Ca2VN3 (calcium vanadium nitride) (Cmc2_1), neutral native N interstitial (N_{i}), 36-atom cell, from the pure elements | hybrid DFT (HSE06) | defect formation energy: 1.86 eV